DFT results

At the PET-MAD-S 1.6 (machine-learned potential) level, MoTaS₂Se₂ in P2/m (remark: doubtful: it includes the strain energy of another functional's geometry) shows an enthalpy of formation of -0.97 eV atom⁻¹.
At the GGA-PBEsol level, a neutral silicon self-interstitial in Cu₄Ca₃Si₂ in C2/m (relative to the pure elements, supercell of 27 atoms) shows an E_f of -0.05 eV.
According to r²SCAN, the (110) surface of TiRuCoAl in F-43m (4.2 Å film) has a surface energy of 2.59 J m⁻².
At the LDA level, a (112̄0)-oriented SnNi₂Sb surface in P6̄m2 (3.9 Å thin film) shows a workfunction of 4.72 eV.